crystal & space group & case & functional & surface formation energy [J/m2] \\
\hline
Ti3Al2O & P4132 & (221) surface & DFT (r2SCAN) & 2.01 \\
SrTa2N4 & Cmcm & (110) surface & DFT (r2SCAN) & 0.99 \\
TaGe & P213, No. 198 & (210)-oriented surface & DFT (PBEsol) & 2.26 \\
AuSi & Pnma, No. 62 & (010)-oriented surface & DFT (r2SCAN) & 0.62 \\
ThPtAl & P-62m, No. 189 & (20-21)-oriented surface & DFT (r2SCAN) & 1.48 \\
Cs2TeS2 & Cmc21, No. 36 & (010)-oriented surface & r2SCAN+rVV10 & 0.29 \\
Sc3PtCu2 & P-3m1, No. 164 & (0001)-oriented surface & DFT (r2SCAN) & 1.42 \\
MoNiB2 & Pnma & (102) surface, no spin & DFT (r2SCAN) & 2.95 \\